## one Ta adatom on the Cu(100) surface biaxially compressed by 1.5%
transition-state theory on r2SCAN+rVV10 results
remark: not checked against measurements; functionals disagree on its spin; the prefactor is assumed, and may be tenfold off
Γ_ex per path for adatom exchange with a surface atom at 25 °C: 0.058 s⁻¹
Γ_ex per path for adatom exchange with a surface atom at 100 °C: 32 s⁻¹
Γ_ex per path for adatom exchange with a surface atom at 250 °C: 43000 s⁻¹
Γ_ex per path for adatom exchange with a surface atom at 400 °C: 2.3e+06 s⁻¹